Simulation summary

crystal; space group; system; functional; Einstein wavenumber ν̃_E in the stiffest direction with the remaining atoms held fixed [1/cm]; second-highest vibrational wavenumber from the single-atom partial Hessian (all other atoms frozen) [1/cm]; lowest principal Einstein frequency of the atom with the rest of the lattice held fixed [1/cm]
quartz (SiO2); P3_221; O-C pair (O_i–C_Si), charge +1, C1 symmetry, atom: the defect's O, with 1 O as neighbours; DFT-r2SCAN; 836; 227; 152